DFT results

formula; space group; functional; remark; energy of mixing from YSc2Hf3N6 and YSc2Hf3C6 in the C2/m structure [meV/atom]
YSc2Hf3CN5; Cm; LDA; doubtful: it includes the strain energy of another functional's geometry; -54.05